compound	case	method	remark	result
H_i defect in amorphous In-Si-Zn oxide, cation ratio In:Si:Zn = 3:1:2	mean over sites	r2SCAN	a learned potential made the glass; not checked against measurements; leaves out levels buried in the valence band, so may be too shallow; some of its traps are shallow in r2SCAN, and may ionise in a larger cell	occupied KS defect state energy referenced to the conduction-band minimum in the -1 charge state, as OH beside two trapped electrons -0.37 eV
an O vacancy in amorphous In-Sc oxide (In:Sc = 5:1)	mean over sites	r2SCAN	a learned potential made the glass; probably too shallow; leaves out levels buried in the valence band, so may be too shallow	occupied Kohn-Sham defect level with respect to the conduction band edge, charge 0 -0.66 eV
V_O+H complex in a-SnZnO with Sn:Zn = 2:1	mean over sites	HSE06 (relaxed in HSE06)	a learned potential made the glass; not checked against measurements; leaves out levels buried in the valence band, so may be too shallow; some of its traps are shallow in r2SCAN, and may ionise in a larger cell	occupied Kohn-Sham defect level with respect to the conduction band edge, charge -1 -0.94 eV
O vacancy occupied by a single H atom in amorphous Ga-Sn-Zn-O (Ga:Sn:Zn = 1:2:4)	mean over sites	DD-PBE0	a learned potential made the glass; not checked against measurements; leaves out levels buried in the valence band, so may be too shallow; some of its traps are shallow in r2SCAN, and may ionise in a larger cell	occupied Kohn-Sham defect level with respect to the conduction band edge, charge -1 -2.00 eV